Task: estimate the r²SCAN shifted to the HSE06 gap + SOC result for LiPb2GaBr6 [R3].
Answer: refractive index for 589 nm light polarised normal to the c axis 2.41 and refractive index nc at 589 nm 2.39

Q: What does r²SCAN+rVV10 shifted to the HSE06 gap give for C11H10ClN3O [P-1]?
A: The n (λ = 589 nm, E at 48° to a) is 1.57, the principal refractive index at 589 nm (22° from b) is 1.86 and the n (λ = 589 nm, E at 46° to a) is 2.08.

Q: What does r²SCAN shifted to the HSE06 gap + SOC give for ZnBeTe2 [I-42d]?
A: The refractive index for 589 nm light polarised normal to the c axis is 2.89 and the refractive index nc at 589 nm is 2.86.

Task: estimate the r²SCAN shifted to the HSE06 gap result for Ba4Ru3O10 [Cmce].
Answer: refractive index for 589 nm light polarised parallel to the a-axis 1.94, b-axis refractive index at 589 nm 2.65 and refractive index nc at 589 nm 2.15

Q: What does r²SCAN+rVV10 shifted to the HSE06 gap give for Rb2PoBr2Cl4 [I4/m]?
A: The refractive index for 589 nm light polarised normal to the c axis is 2.01 and the refractive index nc at 589 nm is 2.18.

Q: What does r²SCAN+rVV10 shifted to the HSE06 gap give for C10H13Cl3CoN4 [Cc]?
A: The refractive index for 589 nm light polarised parallel to the a-axis is 1.59, the RI (λ = 589 nm, ⊥ ab plane) is 1.80 and the b-axis refractive index at 589 nm is 1.90.

Q: What does r²SCAN shifted to the HSE06 gap give for LiSr3Be3(BO3)3F4 [R3m]?
A: The refractive index for 589 nm light polarised normal to the c axis is 1.59 and the refractive index nc at 589 nm is 1.55.

Task: estimate the r²SCAN shifted to the HSE06 gap result for Ta2Ru3Si2 [R3m].
Answer: refractive index for 589 nm light polarised normal to the c axis 5.93 and refractive index nc at 589 nm 5.68

Task: estimate the r²SCAN+rVV10 shifted to the HSE06 gap result for Ba2Bi [P4/nmm].
Answer: refractive index for 589 nm light polarised normal to the c axis 3.26 and refractive index nc at 589 nm 3.90

Q: What does r²SCAN+rVV10 shifted to the HSE06 gap give for Cs2RbH3 [I4/mmm]?
A: The refractive index for 589 nm light polarised normal to the c axis is 1.74 and the refractive index nc at 589 nm is 1.73.

Task: estimate the r²SCAN+rVV10 shifted to the HSE06 gap result for YAgTeS [R-3m].
Answer: refractive index for 589 nm light polarised normal to the c axis 3.11 and refractive index nc at 589 nm 3.19

Task: estimate the r²SCAN shifted to the HSE06 gap result for Mg2HfO4 [C2/m].
Answer: n (λ = 589 nm, E at 23° to a) 1.72, principal refractive index at 589 nm (axis inclined 40° to c) 1.81 and b-axis refractive index at 589 nm 1.83